Computed values

crystal  space group  functional  hole mass (harmonic mean over directions) [m_e]
CdS₂Se₃Zn₄  R3m  DFT (LDA)  0.216